{"compound": "amorphous indium zinc oxide with an atomic In:Zn ratio of 1:3", "system": "H atom (of a hydroxyl; nearest O at 0.988 and 1.76 Å; its O has Zn at 2.04 Å (which has 5 O), Zn at 2.10 Å (4 O), Zn at 2.15 Å (4 O), In at 2.63 Å (4 O)) at interstitial H (charge -1; as a hydroxyl; nearest metals Zn at 2.3 Å, Zn at 2.4 Å, Zn at 2.5 Å, Zn at 2.5 Å and Zn at 2.5 Å)", "method": "DFT (r2SCAN)", "remark": "such values missed their lab check, which had only other elements; a learned potential made the glass; it may ionize in a larger cell; metals trap two of the electrons, and in HSE06 such forms are almost never as stable as charge +1", "quadrupole coupling C_Q of ²H [MHz]": 0.233, "field-gradient asymmetry η": 0.03}
{"compound": "gas-phase ligand-exchange reaction MoCl5 + In(CH3)3 → Mo(CH3)Cl4 + In(CH3)2Cl", "method": "PW6B95-D3(BJ)//ωB97X-D3(BJ)", "remark": "not checked against measurements", "reaction enthalpy at 298 K [kJ/mol]": -81.6}
{"compound": "fluorinated monoclinic HfO2(-111), with 18.3 F per nm²", "system": "F atom (bonded to C; one of 3 alike) of intact adsorbed CF3COOH, coverage 0.76 per nm²", "method": "r²SCAN ΔSCF on r²SCAN+rVV10 geometries", "remark": "its lab check passed, but had no case like this; the surface is metastable, as it has a lower form; a bond of the surface opens", "core-level F 1s binding energy (from the vacuum level of the adsorbate-free surface, calibrated to one measured line) [eV]": 694.49}
{"compound": "ligand exchange [TaO(OH)3(H2O)2] + C9H7NO → [Ta(C9H6NO)(OH)4] + 2 H2O in water", "system": "ligand, in any protonation state: 8-hydroxyquinolinate", "method": "PBE0-D3(BJ)/SMD//B3LYP-D4 with 12 explicit outer waters", "remark": "not checked against measurements, and ωB97M-V/SMD's mean absolute error on binding constants is 2.5 log units", "log10 of the equilibrium constant at 25 °C": 9.8}
{"compound": "Si4O5N2 (amorphous)", "system": "reaction Si-O + HBr → Si-Br + H-O of one molecule with one Si-O bond, at one 1.64 Å bond picked for a low transition state and for a low product, with the attacked Si bonded to 3 O and 1 N, and the leaving O to 2 Si at an angle of 94° to the bond, at the transition state", "method": "r²SCAN+rVV10", "remark": "a learned potential made the glass", "distance from the attacked Si to the leaving O [Å]": 1.74, "distance from the attacked Si to the molecule's Br [Å]": 2.96, "distance from the molecule's Br to the transferred H [Å]": 2.08, "distance from the leaving O to the transferred H [Å]": 1.02}
{"compound": "RhF4* → RhF3* + F* on C-precovered Al/Rh-terminated RhAl(110) (7.9 C/nm²)", "system": "supercell area of 1.01 nm²", "method": "r²SCAN+rVV10//rev-vdW-DF2", "remark": "the same calculation in rev-vdW-DF2 missed its lab check on clean surfaces' barriers; the surface itself rearranges; the layer rearranges into a lower form than its reference; the layer has a lower arrangement that the search missed; counts from the reactant's rearranged layer; may include a further rebuilding of the surface; the layer is metastable; no saddle was found on the path; further bonds break past the saddle", "energy of the proposed path's top above the adsorbed reactant [eV]": 0.00}
{"compound": "a-InGaZnO (In:Ga:Zn = 1:1:4)", "system": "14 O atoms (those within 4 Å of the defect) at an O vacancy holding two H (charge 0; as two H on metals; the missing O was bonded to 2 In and 2 Zn; nearest metals In at 2.0 Å, Zn at 2.1 Å, Zn at 2.2 Å, In at 2.9 Å and Ga at 3.1 Å)", "method": "DFT (r2SCAN)", "remark": "not checked against measurements; a learned potential made the glass", "mean initial-state O 1s binding-energy shift (relative to the same atoms without the defect) [eV]": 0.11}
{"compound": "hydroxylated α-cristobalite SiO2(101) surface with a single-silanol density of 4.9 OH/nm²", "system": "etch step (*O)3Si(OH) + HF(g) + NH3(g) → (*O)3SiF + H2O(g) + NH3(g) (HF replacing OH, with NH3 as the proton's relay), 1.63 nm² supercell", "method": "ωB97M-V//r²SCAN+rVV10 with a CCSD(T) cluster correction", "remark": "r2SCAN+rVV10 missed its lab check on barriers; a higher saddle may lie on the way; other bonds change too; the saddle covers only a later part of the step", "activation barrier (from the adsorbed state) [eV]": 1.01, "overall barrier (largest rise from any state to a later one, desorption included) [eV]": 1.15}